When Sc₃Zn₄SnSi in P6̄, hexagonal is calculated with PBEsol, the bulk modulus is 95 GPa.

When Sn substituting for Si in La2Fe2GeSi in P4mm (1 in 4) is calculated with r2SCAN, the substitutional energy is 1.0 eV.

We ran BLYP on the (0 1 0) surface plane of paolovite (Pd₂Sn) (8.7 Å film) (remark: doubtful: it includes the strain energy of another functional's geometry) and found that its surface energy σ is 0.6 J/m^2.

When a neutral native aluminum interstitial in CsH₄AlO₂F₄ in C2/c, monoclinic (24-atom cell, from the pure elements) is calculated with r2SCAN, the energy of formation is 1.6 eV.

We ran r2SCAN on an arsenic substitutional on oxygen (2-fold site) in PdHgRh₂O₆ in Cmmm, orthorhombic (1 in 18) and found that its electronic DOS in a window of about ±0.4 eV centered on the Fermi energy is 0.626 states/eV per atom.

When Pb substituting for Mg in SrMgAu5 in I-4m2 (1 in 4) is calculated with r2SCAN+rVV10, the electronic DOS in a window of about ±0.4 eV centered on the Fermi energy is 0.312 states/eV per atom.

We ran r2SCAN+rVV10 on Mn₂TiSe₄ in Cm, monoclinic and found that its magnetic moment is 1.4 μB per atom.

We ran PBEsol on the (1 1 0) surface plane of Mg₂Hf₂Ti in I4/mmm, tetragonal (6.4 Å film) and found that its surface energy σ is 1.6 J/m^2.